With r2SCAN+rVV10, we obtain for the reaction NH2* + CF3COOH → O2CCF3* + NH3 on a-Si3N4 with 4.3 NH2/nm² and 4.3 NH/nm² (surface cell area 1.16 nm²) (remark: this method missed its lab check on barriers; its edge-sharing tetrahedra may be unusually reactive; one patch of a glass that a learned potential made; the slab has a lower form) an activation barrier from the adsorbed state of 0.60 eV, a transition-state energy relative to the separated reactants of -0.36 eV and a largest step barrier relative to a minimum on the path of 0.84 eV.